formula, symmetry, case, method, remark, result, lab value
hafnium gold nitride (HfAuN), -, "slab model of the (010) surface, approximately 10 Å thick, indexed in the ordered unit cell, with Hg on the outermost Au sites", HISS, -, electronic density of states near the Fermi level (within about 0.2 eV) 0.147 states/eV per atom, -
CaMg2Au2, I4/mmm, "Cd substituting for Mg, 1 in 10", DFT-HSE06, -, substitutional energy 0.3 eV, -
CaLaNiCu, Amm2, -, DFT-HSE06, -, electronic density of states near the Fermi level (within about 0.2 eV) 0.625 states/eV per atom; average v_F 4.227 10⁵ m/s, -
intermetallic FeIr2Rh(100) slab, I-4m2, slab thickness = 3.8 Å, DFT-r2SCAN, -, electron work function 4.6 eV, -
lanthanum bismuth telluride (La2BiTe), I41/amd, "(001) facet, slab thickness = 9.7 Å", optPBE-vdW, -, surface energy γ 0.6 J/m², -
YCuAs2, C2/m, "neutral O interstitial, 32-atom cell", DFT-r2SCAN, -, electronic density of states near the Fermi level (within about 0.4 eV) 0.149 states/eV per atom, -
dittmarite-type KH2CoPO5, -, "As_P, substitution level 1/4", DFT-r2SCAN, -, total spin magnetic moment of the cell 12 μB; maximum local spin moment 2.652 μB, -
LaIrSbO, P4/nmm, -, SevenNet-l3i5 (machine-learned potential), -, cell volume per atom 21 Å3/atom, -
ordered Ta0.625Nb0.375, P4/mmm, -, DFT-r2SCAN, -, computed VBM–CBM gap 0.0 eV, -
Mg2Cd3S3Se2, Imm2, "(100) surface, 8.3 Å film", AM05, -, computed min. direct gap 2.058 eV, -
samarium cobalt boride (SmCo2B2), I4/mmm, "(101) facet, slab thickness = 6.6 Å", PET-OMat-S (machine-learned potential), -, surface energy γ 2.2 J/m², -
plutonium osmium silicide (PuOs2Si2), I4/mmm, "(100) facet, slab thickness = 6.1 Å", DFT (LDA), -, electron work function 4.6 eV, -
scandium tungsten carbide (Sc2W2C3), C2/m, "(110) facet, slab thickness = 9.1 Å", DFT-r2SCAN, -, electronic density of states near the Fermi level (within about 0.2 eV) 0.559 states/eV per atom, -
strontium palladium antimonide (SrPdSb), P63/mmc, -, BEEF-vdW, -, electronic density of states near the Fermi level (within about 0.4 eV) 0.754 states/eV per atom, -
intermetallic Hf2Rh2In(100) slab, P4/mbm, slab thickness = 7.5 Å, DFT-HSE06, -, computed VBM–CBM gap 0.0 eV, -
magnesium aluminum indium telluride (Mg2Al3InTe8), Pm, -, MGGAC, -, average electron effective mass 0.28 m_e, -
lutetium tantalum niobium oxide (Lu2TaNbO8), P2, "Ti_Lu (site 2 of 2), substitution level 1/4", DFT-PBEsol, -, total spin magnetic moment of the cell 1 μB; maximum local spin moment 0.536 μB, -
Ti6P2O, C2/m, -, DFT-HSE06, doubtful: it includes the strain energy of another functional's geometry, formation energy -1.4 eV/atom, -
InAl2P3, R3, "Pb substituting for Al (site 1 of 2), 1 in 16", MS-B86bl, -, total spin magnetic moment of the cell 0.997 μB; maximum local spin moment 0.128 μB, -
intermetallic Ag4In(10-11) slab, R-3m, slab thickness = 10.3 Å, HSEsol, -, computed VBM–CBM gap 0.0 eV, -
intermetallic Ni3AuInBi, P3m1, "Pb_In, substitution level 1/6", DFT-HSE06, doubtful: it includes the strain energy of another functional's geometry, substitutional energy 0.9 eV, -
PdCr2Te4, I41/amd, -, PBEsol+DMFT, -, maximum dynamically screened moment of a d shell in the paramagnetic state 3.327 μB; highest instantaneous on-site magnetic moment of the d electrons 3.553 μB, -
indium(II) sulfide (InS), Pnnm, "I_S, substitution level 1/16", BLYP, doubtful: it includes the strain energy of another functional's geometry, substitutional energy 1.3 eV, -
indium gallium aluminum arsenide (In2Ga3AlAs6), Pmm2, "In_Ga (q = 0) (site 2 of 2), 48-site supercell, all Δμ = 0 relative to the elemental phases", DFT-r2SCAN, -, defect formation energy 0.2 eV, -
CdZn2SeTe2, I-4m2, "neutral Se vacancy, 30-atom cell, from the pure elements", DFT-PBEsol, -, defect formation energy 3.1 eV, -
intermetallic Ti13Ni2, P-1, -, DFT-PBEsol, -, lowest optical-branch frequency at the BZ center (negative for an imaginary mode) 75.93 cm-1, -
intermetallic YGa5Al, P4/mmm, -, DFT-r2SCAN, "doubtful: the k-mesh, or the interpolation on it, may be too coarse", a-axis lattice constant 4.519 Å; cell length c 6.653 Å, -
lead tin sulfide (PbSnS2), P-1, "S_Sn (q = 0), 32 atoms per supercell", DFT-HSE06, "doubtful: the cells may differ in a second way, such as a distortion that only some of them made, so their differences needn't come from the stated change", computed width of the largest electronic gap close to E_F 0.536 eV; computed highest occupied to lowest unoccupied eigenvalue gap 0.536 eV, undoped PbSnS2 (Pnma): optical gap = 1.05 eV
Cu2CdSiS2Se2, Fmm2, "(110) surface, 8.3 Å film", DFT-PBEsol, -, electron affinity 5.1 eV, -
intermetallic Ag4CuPd5, Amm2, -, DFT-r2SCAN, -, volumetric mass density 10.98 g/cm³; average nearest-neighbor distance ⟨d_NN⟩ 2.747 Å; a-axis lattice constant 3.946 Å; lattice parameter b 3.941 Å; cell length c 19.98 Å; mean separation ⟨d⟩ between copper and its 12 closest neighbors 2.763 Å, -
intermetallic Ca3Pt7Cu2, C2/m, "Cu_Ca (q = 0) (16-fold site), 36 atoms per supercell", DFT-PBEsol, -, electronic density of states near the Fermi level (within about 0.4 eV) 0.550 states/eV per atom, -
Li4Ta7Nb5O32, P1, -, vdW-DF-cx, doubtful, hole effective mass (harmonic mean over directions) 2.101 m_e, -